DFT results

Crystal	Symmetry	System	Functional	Remark	Result
N on O's site near the interface of amorphous SiO2 on amorphous InGaZnO4	-	2.5 Å into the amorphous InGaZnO4 from interface 1, at a site bonded to 1 Ga + 1 In + 1 Zn, Fermi level at the VBM of amorphous InGaZnO4, against N2 molecules and O2 molecules	HISS	one site in one model; not checked against measurements	formation energy of the 0 charge state 4.91 eV; formation energy of the -1 charge state 7.24 eV
CH2CHCH adsorbed on Rh(100)	-	-	r²SCAN+rVV10//rev-vdW-DF2	the same calculation in rev-vdW-DF2 missed its lab check	formation energy w.r.t. CH4(g) + H2(g) 1.99 eV
Mo(cyclo[CCHCHCHCH])Cp adsorbed on Mo/Si-terminated tetragonal MoSi2(110)	-	-	rev-vdW-DF2	this method missed its lab check; an adsorbate's ring lies on the surface, and has nearly left its metal	E_f [reference phases: Mo(s), CH4(g), H2(g)] 9.76 eV
adsorbed SiH3SiH2 on Si-terminated Mo3Si(110) carrying 5.9 pre-adsorbed O per nm²	-	surface cell area 1.35 nm²	r²SCAN+rVV10//rev-vdW-DF2	the same calculation in rev-vdW-DF2 missed its lab check on clean surfaces; the layer rearranges into a higher form than its reference, and a lower one may exist; an adsorbate has partly split	formation energy w.r.t. SiH4(g) + H2(g) -1.93 eV; weakening of adsorption relative to the clean surface (positive if weaker) 0.15 eV
Hf(NH3)Cp2 adsorbed on Hf/N-terminated HfN(100)	-	-	optB88-vdW//rev-vdW-DF2	the same calculation in rev-vdW-DF2 missed its lab check; some starts fell apart, so it may be short-lived	E_f (vs. Hf(s), CH4(g), NH3(g), H2(g)) 7.96 eV
near-interface H_i at the GaN(0001)/HfO2 interface	-	1.2 Å into the GaN from interface 1, the Ga face, (0001), of GaN against HfO2, bonded to 1 N at charge +1, bonded to 1 Ga + 1 Hf at charge -1, Fermi level at the VBM of GaN, against H2 molecules	r2SCAN meta-GGA	one site in one model; not checked against measurements	formation energy of the +1 charge state -0.46 eV
Ir(cyclo[CH2CH2CHCHCH2CHCHCH])Cp adsorbed on Ir(100)	-	-	optB88-vdW//rev-vdW-DF2	the same calculation in rev-vdW-DF2 missed its lab check; an adsorbate's ring lies on the surface, and has nearly left its metal	E_f [reference phases: Ir(s), CH4(g), H2(g)] 10.07 eV
interstitial O in a non-crystalline In-Ga-Zn mixed oxide (In:Ga:Zn = 1:1:2 by moles of metal)	-	at a site where it rests at charge 0 as a peroxide ion, with O bonded to Zn at 1.97 Å, In at 2.17 Å, and O bonded to Zn at 2.06 Å, Zn at 2.06 Å, Zn at 2.41 Å, Fermi level at the conduction band minimum, against ½O2	DD-PBE0	a learned potential made the glass; not checked against measurements, and a related check on crystals missed; one site in one model	energy required to form the defect in charge state 0 0.84 eV; energy required to form the defect in charge state -2 -1.64 eV
NH adsorbed on Al/Cu-terminated θ-CuAl2(101)	-	-	rev-vdW-DF2	this method missed its lab check	formation energy w.r.t. NH3(g) + H2(g) -0.68 eV
V_O in amorphous In-Ga-O (In:Ga = 2:1 at. ratio)	-	averaged over 3 sites having 3 In about the O site, Fermi energy at the conduction band edge, with respect to ½O2	HSE06 hybrid DFT	a learned potential made the glass; not checked against measurements	energy required to form the defect in charge state +2 2.64 eV
an interstitial N2 molecule in amorphous In-Zn oxide (In:Zn = 1:3)	-	at a site beside a void where it rests at charge 0 as an N2 molecule, with N bonded to no metal, and N bonded to Zn at 2.27 Å, Fermi level at the conduction band minimum, against N2 gas	HISS	a learned potential made the glass; not checked against measurements; without dispersion; one site in one model	energy required to form the defect in charge state 0 1.23 eV
SiHI2 adsorbed on Ni/Si-terminated NiSi(111) precovered with 1.9 dmap per nm²	-	1.54 nm² cell, dmap: 1-dimethylamino-2-propoxide	r²SCAN+rVV10//rev-vdW-DF2	the same calculation in rev-vdW-DF2 missed its lab check on clean surfaces; the layer has a lower arrangement that the search missed	energy of formation from HI(g), SiH4(g) and H2(g) -3.04 eV
Ga on Al's site near the interface of amorphous Al2O3 on amorphous In3GaZn2O8	-	5.1 Å into the amorphous Al2O3 from interface 1, at a site bonded to 5 O, Fermi level at the VBM of amorphous In3GaZn2O8, against α-Ga and fcc Al	r2SCAN meta-GGA	one site in one model; not checked against measurements	formation energy of the 0 charge state 3.08 eV
interstitial carbon near the 4H-SiC(0001)/Al2O3 interface	-	4.0 Å into the amorphous Al2O3 from interface 2, the C face, (000-1), of 4H-SiC against Al2O3, bonded to 1 Al + 2 O at charge +2, bonded to 5 Al at charge -4, Fermi level at the VBM of 4H-SiC, against graphite	HSE06 hybrid DFT	one site in one model; includes a wider rearrangement of the stack; not converged with the cell's size; not checked against measurements	formation energy of the -2 charge state 8.14 eV
interstitial Si near the interface of SiO2 on Si(001) (model 3)	-	2.3 Å into the amorphous SiO2 from interface 1, bonded to 2 O + 2 Si at charge +2, bonded to 3 Si at charge -2, Fermi level at the VBM of Si, against Si	HSE06 hybrid DFT	one site in one model; its depth differs with its charge; not checked against measurements	formation energy of the -1 charge state 2.98 eV; formation energy of the -2 charge state 5.25 eV
Zn_Al near the a-Al2O3/a-InGa3Zn2O8 interface	-	2.0 Å into the amorphous Al2O3 from interface 2, at a site bonded to 4 O, Fermi level at the VBM of amorphous InGa3Zn2O8, against hcp Zn and fcc Al	r2SCAN meta-GGA	one site in one model; not checked against measurements	formation energy of the 0 charge state 5.47 eV; formation energy of the -1 charge state 6.19 eV
Hf on Si's site near the interface of pseudomorphic Si0.75Ge0.25 on Si(001)	-	2.0 Å into the Si from interface 1, at a site bonded to 4 Si, Fermi level at the VBM of Si0.75Ge0.25, against hcp Hf and Si	r2SCAN meta-GGA	one site in one model; not checked against measurements	formation energy of the 0 charge state 2.39 eV
O interstitial defect in amorphous InGaZnO4, cooling rate = 3 K/ps	-	at a site where it rests at charge 0 as a peroxide ion, with O bonded to In at 2.19 Å, In at 2.22 Å, Zn at 2.26 Å, and O bonded to Ga at 2.10 Å, Zn at 2.11 Å, Fermi level at the conduction band minimum, against ½O2	DD-PBE0	a learned potential made the glass; not checked against measurements, and a related check on crystals missed; a single hole may be bound too weakly; one site in one model	energy required to form the defect in charge state -1 -0.42 eV
O interstitial close to the Si(001)/Si4O5N2 interface	-	2.3 Å into the Si from interface 1, bonded to 2 Si at charge 0, Fermi level at the VBM of Si, against O2 molecules	r2SCAN meta-GGA	one site in one model; not checked against measurements	formation energy of the 0 charge state -3.25 eV
Al(CH3CH(CH2)CH3)(iPr-amd) adsorbed on Al/Cu-terminated η2-CuAl(001) (axes b < c < a)	-	iPr-amd: N,N'-diisopropylacetamidinate	r²SCAN+rVV10//rev-vdW-DF2	the same calculation in rev-vdW-DF2 missed its lab check	E_f (vs. Al(s), CH4(g), NH3(g), H2(g)) 7.45 eV
IrSi	Pnma	neutral Ir vacancy, rich limits set by the pure elements or spontaneous vacancies, ignoring other compounds	PBEsol on r²SCAN geometries	not checked against measurements	energy of formation at Ir-rich chemical potentials 1.80 eV; energy of formation at Si-rich chemical potentials 0.34 eV
ring adsorbate cyclo[CH(SiCl2)CHCHCHCH] on TiSi2 (C54)(131) (Si/Ti-terminated, a < b < c)	-	-	rev-vdW-DF2	this method missed its lab check; some starts fell apart, so it may be short-lived	formation energy referenced to gas-phase HCl, SiH4, CH4 and H2 1.46 eV
interstitial O near the interface of amorphous HfO2 on amorphous In3GaZn2O8	-	5.1 Å into the amorphous HfO2 from interface 1, bonded to 3 Hf + 1 O at charge +2, bonded to 3 Hf at charge -2, Fermi level at the VBM of amorphous In3GaZn2O8, against O2 molecules	HISS	one site in one model; includes a wider rearrangement of the stack; the defect moves or rebonds away from this site; not checked against measurements	formation energy of the -2 charge state 3.81 eV
AlH(CH3) adsorbed on the Rh-precovered (15.8 nm⁻²), Al/Rh-terminated (110) surface of RhAl	-	surface cell area 1.01 nm²	rev-vdW-DF2	this method missed its lab check on clean surfaces; a bond is so stretched that an adsorbate may be little more than its pieces; a pose with a barely broken bond is lower; an adsorbed state may be short-lived	formation energy relative to Al(s) and CH4(g) -1.90 eV; weakening of adsorption relative to the clean surface (positive if weaker) -0.54 eV
interstitial H near the interface of Si3N4 on the polar faces of GaN	-	1.0 Å into the amorphous Si3N4 from interface 1, the Ga face, (0001), of GaN against Si3N4, bonded to 1 N at charge +1, bonded to 1 Si at charge -1, Fermi level at the VBM of GaN, against H2 molecules	r2SCAN meta-GGA	one site in one model; the defect moves or rebonds away from this site; not checked against measurements	formation energy of the 0 charge state 1.69 eV; formation energy of the -1 charge state 2.44 eV
atomic H on C6H6-precovered Mo(321) (1.8 C6H6/nm²)	-	surface cell area 1.67 nm²	rev-vdW-DF2	this method missed its lab check on clean surfaces	ΔE_form, H2(g) reference -0.73 eV
SiH3SiH2SiH2 adsorbed on Ru/Si-terminated CsCl-type RuSi(110) precovered with 3.1 PF3 per nm²	-	surface cell area 0.97 nm²	rev-vdW-DF2	this method missed its lab check on clean surfaces; an adsorbate has partly split	formation energy w.r.t. SiH4(g) + H2(g) -2.22 eV; weakening of adsorption relative to the clean surface (positive if weaker) 1.11 eV
Si vacancy near the interface of a SiO2 layer on 4H-SiC(1-100)	-	0.2 Å into the 4H-SiC from interface 2, at a site bonded to 3 C + 1 O, Fermi level at the VBM of 4H-SiC, against Si	HSE06 hybrid DFT	one site in one model; the defect moves or rebonds away from this site; not checked against measurements	formation energy of the +2 charge state 5.23 eV; formation energy of the +1 charge state 6.31 eV; formation energy of the 0 charge state 8.05 eV
an O vacancy near the interface of amorphous SiO2 on β-Ga2O3(010)	-	5.8 Å into the amorphous SiO2 from interface 1, at a site bonded to 2 Si, Fermi level at the VBM of β-Ga2O3, against O2 molecules	HISS	one site in one model; not checked against measurements	formation energy of the +1 charge state 3.43 eV; formation energy of the 0 charge state 5.90 eV
nickel–CH3N(CH2)CH2CH2N(CH3)CH3 fragment on the Al-terminated Ni2Al3(10-11) surface	-	-	optB88-vdW//rev-vdW-DF2	the same calculation in rev-vdW-DF2 missed its lab check	E_f (vs. Ni(s), CH4(g), NH3(g), H2(g)) 3.74 eV
Ga-site vacancy near the interface of Al2O3 on GaAs(001) terminated by Ga	-	6.1 Å into the GaAs from interface 1, the upper cation-terminated (001) face of GaAs against Al2O3, at a site bonded to 4 As, Fermi level at the VBM of GaAs, against α-Ga	HSE06 hybrid DFT	one site in one model; the defect moves or rebonds away from this site; a hybrid's energy for a metal is a doubtful reference; not checked against measurements	formation energy of the 0 charge state 4.00 eV
Hf_Al near the a-HfO2/a-Al2O3 interface	-	1.1 Å into the amorphous Al2O3 from interface 1, at a site bonded to 5 O, Fermi level at the VBM of amorphous HfO2, against hcp Hf and fcc Al	HISS	one site in one model; not converged with the cell's size; a hybrid's energy for a metal is a doubtful reference; not checked against measurements	formation energy of the -1 charge state 5.94 eV